r²SCAN gives Ta<sub>4</sub>ZrVN<sub>6</sub> in P-6, hexagonal (with the lattice vectors of Ta<sub>4</sub>NbVN<sub>6</sub>) a computed band gap of 0.00 eV.
r²SCAN predicts that Pt<sub>6</sub>Zn<sub>2</sub>N in Fm-3m, cubic has a formation energy of 0.02 eV per atom.
GGA-PBEsol predicts that Zr<sub>3</sub>MoRu<sub>2</sub>Si<sub>3</sub> in Amm2, orthorhombic has a formation energy of -0.92 eV per atom.
GGA-PBEsol predicts that YScSe<sub>2</sub> in R-3m, rhombohedral has a resistivity times mean free path, ρλ (mean over directions) of 10.81 10⁻¹⁶ Ω m², a resistivity times mean free path, ρλ (in the basal plane) of 10.95 10⁻¹⁶ Ω m², a resistivity times mean free path, ρλ (along c) of 10.56 10⁻¹⁶ Ω m², a Poisson's ratio (Hill average) of 0.309, a longitudinal speed of sound in a polycrystal of 4.968 km/s and a transverse speed of sound in a polycrystal of 2.611 km/s.